First-principles data

Task: estimate the r2SCAN result for CePdAl3 [I4mm].
Answer: heat of formation -0.69 eV per atom

Q: What does HISS give for a neutral zinc-on-selenium antisite (site 3 of 3) in ZnAl2Se3Te [P1, #1] (35-atom supercell)?
A: The calculated width of the largest electronic gap close to EF is 1.914 eV and the calculated electronic gap between occupied and empty levels is 1.914 eV.

Task: estimate the PBEsol result for a (100)-oriented film of KAuBr3 (about 11 Å thick, orientation given in the ordered crystal's axes, with iodine in place of the outermost bromine).
Answer: nearest-neighbor distance averaged over all atoms 2.654 Å and height difference Δz between the highest and lowest atoms 10.95 Å

Task: estimate the PBEsol result for a neutral vacant oxygen site (site 1 of 6) in Hf3ZrO8 [Amm2, #38] (24-atom supercell).
Answer: calculated width of the largest electronic gap close to EF 2.665 eV and calculated electronic gap between occupied and empty levels 1.195 eV

Q: What does SevenNet-0 (machine-learned potential) give for SrAgZn2In [Imm2, #44]?
A: The frequency of the lowest Γ-point optical mode (negative values denote imaginary frequencies) is 40.00 cm⁻¹.

Q: What does rev-vdW-DF2 give for a neutral vacant platinum site in BaPtSn3 [I4mm, #107] (supercell size: 25 atoms, reference: pure elements) (remark: doubtful: it includes the strain energy of another functional's geometry)?
A: The E_form is 1.48 eV.

Q: What does HSE06 give for Mn substituting for Ti in TiZnIn2 [P4/mmm] (25% Mn) (remark: doubtful: the cells may be in different spin or electronic states, so their differences needn't come from the stated change)?
A: The D(E) averaged from about 0.4 eV below to about 0.4 eV above EF is 0.293 states/eV per atom.

Task: estimate the LDA result for a (100)-oriented surface of InAlSe2 [P-1, #2] (14.8 Å thin film).
Answer: conduction band minimum below the vacuum level 4.04 eV